Simulation summary

monoclinic HfO2 (space group P21/c), selenium replacing oxygen (Se_{O}), on the O site with 3 Hf neighbours at a mean 2.08 Å, net spin 1 μB at charge +1 and 0 μB at charge 0; DD-r2SCAN (remark: it has rearranged away from the named sites; one charge is never the lowest (negative U); such barriers missed their lab check, and real ones can be far lower); classical electron capture barrier at charge +1 from the configuration coordinate diagram 1.41 eV; non-radiative electron-capture barrier by Marcus theory, starting from charge state +1 1.96 eV